According to r2SCAN, an O atom (bonded to 2 Ga; to 1 In, 1 Ga and 1 Zn without the defect; 2.74 Å from the defect) at an O vacancy (charge +2; the missing O was bonded to 1 In and 2 Ga; nearest metals In at 2.1 Å, Ga at 2.6 Å, Ga at 2.7 Å, Ga at 2.8 Å and Zn at 3.0 Å) in amorphous InGaZnO4 (remark: such values missed their lab check; a learned potential made the glass; includes a lasting rearrangement of the glass) has a ¹⁷O NMR quadrupolar coupling parameter C_Q of -6.16 MHz and an asymmetry parameter of the nuclear quadrupole interaction of 0.31.